First-principles data

Task: estimate the PBE result for the (001) surface of PtGa [P213] (5.0 Å film).
Answer: γ$_{surf}$ 0.97 J/m2

Task: estimate the PBE result for the (001) surface of rocksalt LaP (12.0 Å film) (remark: doubtful: it includes the strain energy of another functional's geometry).
Answer: γ$_{surf}$ 0.59 J/m2

Q: What does PET-OMAD-S (machine-learned potential) give for the (101) surface of BeTa$_{2}$ [I4/mcm] (5.7 Å film)?
A: The γ$_{surf}$ is 3.00 J/m2.

Task: estimate the r²SCAN result for the (010) surface of ordered AlP$_{0.25}$As$_{0.25}$Sb$_{0.5}$ [Cm] (10.4 Å film).
Answer: γ$_{surf}$ 0.66 J/m2